With DFT-PBEsol, we obtain for yttrium pyrogermanate (#11) a highest zone-centre vibration of the computed cell of 855.1 cm⁻¹.

Calculations on LN (#2) with DFT-PBEsol yield a highest zone-centre vibration of the computed cell of 769.8 cm⁻¹.

Calculations on MgAu₂S₄ (#88) with DFT-PBEsol yield a highest zone-centre vibration of the computed cell of 373.8 cm⁻¹.

Calculations on Ba₃BPO₃ (#194) with DFT-PBEsol yield a highest zone-centre vibration of the computed cell of 1190 cm⁻¹.

Calculations on HfOI₂ (#8) with rVV10 yield a highest zone-centre vibration of the computed cell of 439.1 cm⁻¹.

With SOGGA11-X, we obtain for CsRb₂KI₄ (#65) a highest zone-centre vibration of the computed cell of 105.7 cm⁻¹ and an energy of mixing from Rb3KI4 and Cs3KI4 in the Cmmm structure of -0.839 meV/atom.

With DFT-r2SCAN, we obtain for Sr₂CdSb₂ (#36) a highest zone-centre vibration of the computed cell of 152.9 cm⁻¹.

With MACE-MPA-0 (machine-learned potential), we obtain for Rh₃Si₂ (#12) a highest zone-centre vibration of the computed cell of 394.8 cm⁻¹.